{"formula": "ordered Hf0.5Ti1.5MoC2N", "sg": "C2", "xc": "TM", "density of states within about 0.4 eV of the Fermi energy [states/eV per atom]": 0.366}
{"formula": "strontium gallium sulfide (SrGa2S4)", "sg": "I422", "xc": "DD-r2SCANH", "theoretical Eg [eV]": 4.4, "observed": "SrGa2S4 (orthorhombic, Fddd): band gap 4.4 eV"}